First-principles data

compound, case, functional, remark, result
a-In-Zn-O (cation ratio In:Zn = 5:1), "O atom (neighbours In at 2.09 Å (which has 5 O), In at 2.10 Å (6 O), In at 2.13 Å (5 O)), defect-free, melt-quenched sample 6, broadened by 1 eV, energy scale aligned to the experimental peak of ZnO", LAK with a full core hole on r2SCAN geometries, such values missed their lab check; a learned potential made the glass, "O K-edge absorption threshold (taken at a cross-section of 0.25 Mb) 531.27 eV; O K-edge absorption centroid position in the 528–548 eV window 538.18 eV; energy position of peak 1 of 3 in the O K-edge X-ray absorption near-edge structure 533.0 eV; E_peak (O K-edge XAS, 2nd of 3 peaks) 537.1 eV; photon energy at the 3rd of 3 O K-edge absorption maxima 540.1 eV"
a-In-Ga-O (cation ratio In:Ga = 2:1), "O atom (neighbours Ga at 1.82 Å (which has 4 O), In at 2.15 Å (6 O), In at 2.16 Å (6 O), In at 2.56 Å (6 O)), defect-free, melt-quenched sample 5, broadened by 1 eV, energy scale aligned to the experimental peak of ZnO", r2SCAN with a full core hole, such values missed their lab check; a learned potential made the glass, "O K-edge absorption threshold (taken at a cross-section of 0.25 Mb) 532.06 eV; O K-edge absorption centroid position in the 528–548 eV window 538.85 eV; energy position of peak 1 of 3 in the O K-edge X-ray absorption near-edge structure 533.6 eV; E_peak (O K-edge XAS, 2nd of 3 peaks) 536.3 eV; photon energy at the 3rd of 3 O K-edge absorption maxima 539.5 eV"
"amorphous mixed oxide of indium, gallium and zinc in the atomic proportions 2:1:3", "O atom (neighbours Ga at 1.83 Å (which has 4 O), Zn at 1.91 Å (4 O), In at 2.08 Å (5 O)), defect-free, melt-quenched sample 3, broadened by 1 eV, energy scale aligned to the experimental peak of ZnO", r2SCAN with a full core hole, such values missed their lab check; a learned potential made the glass, "O K-edge absorption threshold (taken at a cross-section of 0.25 Mb) 532.06 eV; O K-edge absorption centroid position in the 528–548 eV window 538.60 eV; energy position of peak 1 of 3 in the O K-edge X-ray absorption near-edge structure 535.4 eV; E_peak (O K-edge XAS, 2nd of 3 peaks) 538.3 eV; photon energy at the 3rd of 3 O K-edge absorption maxima 542.6 eV"
amorphous In-Ga-Zn oxide (In:Ga:Zn = 1:3:6), "O atom (neighbours Ga at 1.90 Å (which has 4 O), Zn at 1.99 Å (4 O), Zn at 2.07 Å (4 O), Zn at 2.10 Å (4 O); 2.2 Å from the defect) at an O vacancy (charge +2; the missing O was bonded to 2 Ga and 1 Zn; nearest metals Ga at 2.0 Å, Zn at 2.5 Å, Zn at 3.1 Å, Ga at 3.2 Å and Zn at 3.4 Å), 1 eV broadening, energy scale calibrated to ZnO's measured peak", r2SCAN with half a core hole, such values missed their lab check; a learned potential made the glass; includes a lasting rearrangement of the glass, "O K-edge absorption threshold (taken at a cross-section of 0.25 Mb) 532.23 eV; O K-edge absorption centroid position in the 528–548 eV window 538.90 eV; energy position of peak 1 of 2 in the O K-edge X-ray absorption near-edge structure 535.4 eV; E_peak (O K-edge XAS, 2nd of 2 peaks) 545.3 eV"
a-Ga-Zn-O (cation ratio Ga:Zn = 2:1), "O atom (neighbours Ga at 1.83 Å (which has 4 O), Ga at 1.86 Å (4 O), Ga at 1.89 Å (4 O)), defect-free, melt-quenched sample 2, broadened by 1 eV, energy scale aligned to the experimental peak of ZnO", r2SCAN with a full core hole, such values missed their lab check; a learned potential made the glass, O K-edge absorption threshold (taken at a cross-section of 0.25 Mb) 533.27 eV; O K-edge absorption centroid position in the 528–548 eV window 538.99 eV; X-ray energy at which the O K-edge absorption has its only peak 537.4 eV
a-In-Zn-O (cation ratio In:Zn = 1:5), "O atom (neighbours Zn at 1.88 Å (which has 4 O), Zn at 1.92 Å (4 O), In at 2.09 Å (5 O)), defect-free, melt-quenched sample 1, broadened by 1 eV, energy scale aligned to the experimental peak of ZnO", LAK with a full core hole on r2SCAN geometries, such values missed their lab check; a learned potential made the glass, "O K-edge absorption threshold (taken at a cross-section of 0.25 Mb) 530.90 eV; O K-edge absorption centroid position in the 528–548 eV window 538.50 eV; energy position of peak 1 of 5 in the O K-edge X-ray absorption near-edge structure 533.4 eV; E_peak (O K-edge XAS, 2nd of 5 peaks) 536.9 eV; photon energy at the 3rd of 5 O K-edge absorption maxima 541.7 eV; energy position of peak 4 of 5 in the O K-edge X-ray absorption near-edge structure 544.0 eV"
"amorphous mixed oxide of indium, gallium and zinc in the atomic proportions 3:2:1", "O atom (neighbours In at 2.06 Å (which has 5 O), In at 2.07 Å (6 O), In at 2.14 Å (6 O)), defect-free, melt-quenched sample 5, broadened by 1 eV, energy scale aligned to the experimental peak of ZnO", LAK with a full core hole on r2SCAN geometries, such values missed their lab check; a learned potential made the glass, "O K-edge absorption threshold (taken at a cross-section of 0.25 Mb) 531.35 eV; O K-edge absorption centroid position in the 528–548 eV window 538.42 eV; energy position of peak 1 of 3 in the O K-edge X-ray absorption near-edge structure 532.9 eV; E_peak (O K-edge XAS, 2nd of 3 peaks) 537.7 eV; photon energy at the 3rd of 3 O K-edge absorption maxima 541.0 eV"
amorphous Ga-Zn oxide (Ga:Zn = 1:5), "O atom (neighbours Ga at 1.83 Å (which has 4 O), Ga at 1.84 Å (4 O), Zn at 1.96 Å (4 O)), defect-free, quenched sample 4, 1 eV broadening, energy scale calibrated to ZnO's measured peak", r2SCAN with half a core hole, such values missed their lab check; a learned potential made the glass, "O K-edge absorption threshold (taken at a cross-section of 0.25 Mb) 532.42 eV; O K-edge absorption centroid position in the 528–548 eV window 539.39 eV; energy position of peak 1 of 2 in the O K-edge X-ray absorption near-edge structure 534.5 eV; E_peak (O K-edge XAS, 2nd of 2 peaks) 538.5 eV"
"amorphous mixed oxide of indium, gallium and zinc in the atomic proportions 2:1:2", "O atom (of a hydroxyl; neighbours Ga at 1.86 Å (which has 4 O), Zn at 2.00 Å (4 O); H at 0.975 Å; 0.97 Å from the defect) at interstitial H (charge +1; as a hydroxyl; nearest metals Ga at 2.4 Å, Zn at 2.4 Å, Ga at 2.9 Å, Zn at 3.0 Å and In at 3.3 Å), spectral broadening 1 eV, measured ZnO peak used as the energy calibration standard", r2SCAN with a full core hole, such values missed their lab check; a learned potential made the glass, "O K-edge absorption threshold (taken at a cross-section of 0.25 Mb) 533.92 eV; O K-edge absorption centroid position in the 528–548 eV window 539.55 eV; energy position of peak 1 of 3 in the O K-edge X-ray absorption near-edge structure 536.9 eV; E_peak (O K-edge XAS, 2nd of 3 peaks) 543.0 eV; photon energy at the 3rd of 3 O K-edge absorption maxima 545.9 eV"
amorphous In-Ga-Zn oxide (In:Ga:Zn = 1:2:1), "O atom (neighbours Ga at 1.89 Å (which has 5 O), Ga at 1.89 Å (5 O), Zn at 1.98 Å (4 O)), defect-free, quenched sample 8, 1 eV broadening, energy scale calibrated to ZnO's measured peak", r2SCAN with half a core hole, such values missed their lab check; a learned potential made the glass, "O K-edge absorption threshold (taken at a cross-section of 0.25 Mb) 532.64 eV; O K-edge absorption centroid position in the 528–548 eV window 538.85 eV; energy position of peak 1 of 2 in the O K-edge X-ray absorption near-edge structure 535.5 eV; E_peak (O K-edge XAS, 2nd of 2 peaks) 539.2 eV"
a-In-Zn-O (cation ratio In:Zn = 1:3), "mean spectrum of 8 random O atoms, defect-free, melt-quenched sample 5, broadened by 1 eV, energy scale aligned to the experimental peak of ZnO", LAK with a full core hole on r2SCAN geometries, such values missed their lab check; a learned potential made the glass, O K-edge absorption threshold (taken at a cross-section of 0.25 Mb) 531.78 eV; O K-edge absorption centroid position in the 528–548 eV window 538.50 eV; X-ray energy at which the O K-edge absorption has its only peak 534.0 eV
a-In-Zn-O (cation ratio In:Zn = 2:1), "O atom (neighbours Zn at 1.99 Å (which has 4 O), In at 2.09 Å (5 O), In at 2.14 Å (5 O), In at 2.21 Å (6 O)), defect-free, melt-quenched sample 6, broadened by 1 eV, energy scale aligned to the experimental peak of ZnO", LAK with a full core hole on r2SCAN geometries, such values missed their lab check; a learned potential made the glass, "O K-edge absorption threshold (taken at a cross-section of 0.25 Mb) 531.76 eV; O K-edge absorption centroid position in the 528–548 eV window 538.44 eV; energy position of peak 1 of 3 in the O K-edge X-ray absorption near-edge structure 534.4 eV; E_peak (O K-edge XAS, 2nd of 3 peaks) 536.1 eV; photon energy at the 3rd of 3 O K-edge absorption maxima 539.2 eV"
"amorphous mixed oxide of indium, gallium and zinc in the atomic proportions 5:1:6", "O atom (neighbours In at 2.06 Å (which has 5 O), In at 2.07 Å (6 O), In at 2.11 Å (6 O)), defect-free, melt-quenched sample 6, broadened by 1 eV, energy scale aligned to the experimental peak of ZnO", LAK with a full core hole on r2SCAN geometries, such values missed their lab check; a learned potential made the glass, "O K-edge absorption threshold (taken at a cross-section of 0.25 Mb) 531.30 eV; O K-edge absorption centroid position in the 528–548 eV window 538.47 eV; energy position of peak 1 of 3 in the O K-edge X-ray absorption near-edge structure 532.6 eV; E_peak (O K-edge XAS, 2nd of 3 peaks) 537.4 eV; photon energy at the 3rd of 3 O K-edge absorption maxima 545.2 eV"
amorphous InGaZnO4 of low density (5.24 g/cm³), "O atom (neighbours Ga at 1.87 Å (which has 4 O), Ga at 1.88 Å (4 O), In at 2.20 Å (5 O)), defect-free, quenched sample 8, 1 eV broadening, energy scale calibrated to ZnO's measured peak", r2SCAN with a full core hole, such values missed their lab check; a learned potential made the glass, "O K-edge absorption threshold (taken at a cross-section of 0.25 Mb) 532.19 eV; O K-edge absorption centroid position in the 528–548 eV window 538.42 eV; energy position of peak 1 of 3 in the O K-edge X-ray absorption near-edge structure 534.9 eV; E_peak (O K-edge XAS, 2nd of 3 peaks) 538.2 eV; photon energy at the 3rd of 3 O K-edge absorption maxima 546.4 eV"
a-Ga-Zn-O (cation ratio Ga:Zn = 5:1), "O atom (neighbours Ga at 1.85 Å (which has 5 O), Ga at 1.87 Å (4 O), Ga at 2.06 Å (5 O)), defect-free, melt-quenched sample 4, broadened by 1 eV, energy scale aligned to the experimental peak of ZnO", r2SCAN with a full core hole, such values missed their lab check; a learned potential made the glass, "O K-edge absorption threshold (taken at a cross-section of 0.25 Mb) 532.50 eV; O K-edge absorption centroid position in the 528–548 eV window 538.91 eV; energy position of peak 1 of 3 in the O K-edge X-ray absorption near-edge structure 534.2 eV; E_peak (O K-edge XAS, 2nd of 3 peaks) 537.6 eV; photon energy at the 3rd of 3 O K-edge absorption maxima 543.9 eV"
"amorphous mixed oxide of indium, gallium and zinc in the atomic proportions 4:1:1", "O atom (of a hydroxyl; neighbours Ga at 1.98 Å (which has 4 O), Zn at 2.05 Å (4 O), In at 2.23 Å (6 O); H at 1.023 Å; 1.02 Å from the defect) at interstitial H (charge +1; as a hydroxyl; nearest metals Zn at 2.4 Å, Ga at 2.5 Å, In at 2.6 Å, In at 2.8 Å and In at 2.9 Å), spectral broadening 1 eV, measured ZnO peak used as the energy calibration standard", r2SCAN with half a core hole, such values missed their lab check; a learned potential made the glass, "O K-edge absorption threshold (taken at a cross-section of 0.25 Mb) 533.88 eV; O K-edge absorption centroid position in the 528–548 eV window 540.28 eV; energy position of peak 1 of 3 in the O K-edge X-ray absorption near-edge structure 536.2 eV; E_peak (O K-edge XAS, 2nd of 3 peaks) 537.9 eV; photon energy at the 3rd of 3 O K-edge absorption maxima 540.9 eV"
"amorphous mixed oxide of indium, gallium and zinc in the atomic proportions 1:4:1", "O atom (neighbours Ga at 1.77 Å (which has 4 O), Zn at 1.89 Å (3 O), Zn at 1.97 Å (4 O); 2.94 Å from the defect) at an O vacancy (charge +2; the missing O was bonded to 3 Ga; nearest metals Ga at 2.3 Å, Ga at 2.3 Å, Ga at 2.9 Å, Zn at 3.0 Å and Ga at 3.0 Å), spectral broadening 1 eV, measured ZnO peak used as the energy calibration standard", LAK with a full core hole on r2SCAN geometries, such values missed their lab check; a learned potential made the glass; includes a lasting rearrangement of the glass, "O K-edge absorption threshold (taken at a cross-section of 0.25 Mb) 531.97 eV; O K-edge absorption centroid position in the 528–548 eV window 538.52 eV; energy position of peak 1 of 4 in the O K-edge X-ray absorption near-edge structure 534.4 eV; E_peak (O K-edge XAS, 2nd of 4 peaks) 537.1 eV; photon energy at the 3rd of 4 O K-edge absorption maxima 539.1 eV; energy position of peak 4 of 4 in the O K-edge X-ray absorption near-edge structure 543.4 eV"
"amorphous mixed oxide of indium, gallium and zinc in the atomic proportions 1:1:4", "O atom (neighbours Zn at 1.93 Å (which has 4 O), Zn at 1.98 Å (5 O), Zn at 1.99 Å (4 O), Zn at 2.10 Å (5 O)), defect-free, melt-quenched sample 5, broadened by 1 eV, energy scale aligned to the experimental peak of ZnO", LAK with a full core hole on r2SCAN geometries, such values missed their lab check; a learned potential made the glass, "O K-edge absorption threshold (taken at a cross-section of 0.25 Mb) 531.87 eV; O K-edge absorption centroid position in the 528–548 eV window 538.32 eV; energy position of peak 1 of 2 in the O K-edge X-ray absorption near-edge structure 534.6 eV; E_peak (O K-edge XAS, 2nd of 2 peaks) 537.9 eV"
"amorphous mixed oxide of indium, gallium and zinc in the atomic proportions 2:3:1", "O atom (neighbours Ga at 1.85 Å (which has 4 O), Ga at 1.86 Å (4 O), In at 2.13 Å (5 O); 3.92 Å from the defect) at an O vacancy (charge 0; the missing O was bonded to 1 In and 3 Ga; nearest metals In at 1.8 Å, Ga at 2.0 Å, Ga at 2.3 Å, Ga at 2.3 Å and Zn at 3.5 Å), spectral broadening 1 eV, measured ZnO peak used as the energy calibration standard", r2SCAN with a full core hole, such values missed their lab check; a learned potential made the glass, "O K-edge absorption threshold (taken at a cross-section of 0.25 Mb) 532.69 eV; O K-edge absorption centroid position in the 528–548 eV window 538.45 eV; energy position of peak 1 of 2 in the O K-edge X-ray absorption near-edge structure 534.4 eV; E_peak (O K-edge XAS, 2nd of 2 peaks) 536.7 eV"
amorphous In-Ga oxide (In:Ga = 1:5), "O atom (neighbours Ga at 1.81 Å (which has 4 O), In at 2.15 Å (6 O), In at 2.15 Å (6 O)), defect-free, quenched sample 5, 1 eV broadening, energy scale calibrated to ZnO's measured peak", r2SCAN with half a core hole, such values missed their lab check; a learned potential made the glass, "O K-edge absorption threshold (taken at a cross-section of 0.25 Mb) 532.23 eV; O K-edge absorption centroid position in the 528–548 eV window 538.65 eV; energy position of peak 1 of 3 in the O K-edge X-ray absorption near-edge structure 533.7 eV; E_peak (O K-edge XAS, 2nd of 3 peaks) 535.9 eV; photon energy at the 3rd of 3 O K-edge absorption maxima 539.8 eV"
"amorphous mixed oxide of indium, gallium and zinc in the atomic proportions 2:1:1", "O atom (of a hydroxyl; neighbours Ga at 1.88 Å (which has 4 O), Ga at 1.92 Å (5 O); H at 0.981 Å; 0.98 Å from the defect) at interstitial H (charge +1; as a hydroxyl; nearest metals Ga at 2.4 Å, Ga at 2.6 Å, Ga at 2.8 Å, In at 3.1 Å and Zn at 3.1 Å), spectral broadening 1 eV, measured ZnO peak used as the energy calibration standard", r2SCAN with a full core hole, such values missed their lab check; a learned potential made the glass, "O K-edge absorption threshold (taken at a cross-section of 0.25 Mb) 534.55 eV; O K-edge absorption centroid position in the 528–548 eV window 539.82 eV; energy position of peak 1 of 3 in the O K-edge X-ray absorption near-edge structure 536.9 eV; E_peak (O K-edge XAS, 2nd of 3 peaks) 538.2 eV; photon energy at the 3rd of 3 O K-edge absorption maxima 541.4 eV"
a-Ga-Zn-O (cation ratio Ga:Zn = 1:2), "O atom (neighbours Zn at 1.94 Å (which has 4 O), Zn at 1.96 Å (4 O), Zn at 2.12 Å (4 O), Zn at 2.12 Å (4 O)), defect-free, melt-quenched sample 1, broadened by 1 eV, energy scale aligned to the experimental peak of ZnO", LAK with a full core hole on r2SCAN geometries, such values missed their lab check; a learned potential made the glass, "O K-edge absorption threshold (taken at a cross-section of 0.25 Mb) 531.65 eV; O K-edge absorption centroid position in the 528–548 eV window 538.25 eV; energy position of peak 1 of 2 in the O K-edge X-ray absorption near-edge structure 533.8 eV; E_peak (O K-edge XAS, 2nd of 2 peaks) 544.9 eV"
a-In-Zn-O (cation ratio In:Zn = 1:2), "O atom (neighbours Zn at 2.00 Å (which has 4 O), Zn at 2.07 Å (5 O), In at 2.11 Å (5 O), In at 2.17 Å (6 O)), defect-free, melt-quenched sample 4, broadened by 1 eV, energy scale aligned to the experimental peak of ZnO", r2SCAN with a full core hole, such values missed their lab check; a learned potential made the glass, "O K-edge absorption threshold (taken at a cross-section of 0.25 Mb) 531.59 eV; O K-edge absorption centroid position in the 528–548 eV window 538.41 eV; energy position of peak 1 of 3 in the O K-edge X-ray absorption near-edge structure 533.8 eV; E_peak (O K-edge XAS, 2nd of 3 peaks) 535.7 eV; photon energy at the 3rd of 3 O K-edge absorption maxima 537.5 eV"
a-In-Ga-O (cation ratio In:Ga = 1:2), "O atom (neighbours Ga at 1.78 Å (which has 4 O), In at 2.12 Å (6 O), In at 2.22 Å (6 O)), defect-free, melt-quenched sample 8, broadened by 1 eV, energy scale aligned to the experimental peak of ZnO", LAK with a full core hole on r2SCAN geometries, such values missed their lab check; a learned potential made the glass, "O K-edge absorption threshold (taken at a cross-section of 0.25 Mb) 531.33 eV; O K-edge absorption centroid position in the 528–548 eV window 538.40 eV; energy position of peak 1 of 4 in the O K-edge X-ray absorption near-edge structure 533.9 eV; E_peak (O K-edge XAS, 2nd of 4 peaks) 536.5 eV; photon energy at the 3rd of 4 O K-edge absorption maxima 539.1 eV; energy position of peak 4 of 4 in the O K-edge X-ray absorption near-edge structure 545.1 eV"